Computed values

Q: What does LDA give for perovskite-type BaTiO3 containing 2 K on Ba sites and 2 Nb on Ti sites per 8 formula units (unstressed Cm phase, single quasi-random configuration, pseudocubic frame with a ≤ b ≤ c) (remark: the same calculation in r2SCAN+rVV10 missed its lab check; the cell is polar, so this may be a frozen ferroelectric's response)?
A: The wavenumber of the soft transverse optical phonon polarised along a is 132 cm⁻¹, the soft-mode frequency (E ∥ b) is 132 cm⁻¹, the soft phonon frequency for polarization along c is 165 cm⁻¹, the relative contribution of the soft mode to the lattice dielectric constant along a is 0.31, the fractional soft-mode contribution to ε_ion along b is 0.31 and the c-axis soft-mode contribution normalized to the c-axis ionic dielectric constant is 0.40.